Calculated properties

CsRhSeS (space group #160) | LDA (remark: doubtful: it includes the strain energy of another functional's geometry) | energy of mixing from CsRhSe2 and CsRhS2 in the R-3m structure: 5.297 meV/atom